Q: What does DFT (r2SCAN) give for Pt diffusion along the coincidence interface of Cu(111) with β-Si3N4(0001) (matched at 9:1 surface cells, rotated by 0°, Si3N4 strained by -0.3% and -0.3%) (remark: this method missed its lab check; an idealized interface)?
A: The Pt_Cu–V_Cu pair migration barrier along [-101] is 1.35 eV and the Pt_Cu–V_Cu pair migration barrier along [1-21] is 1.35 eV.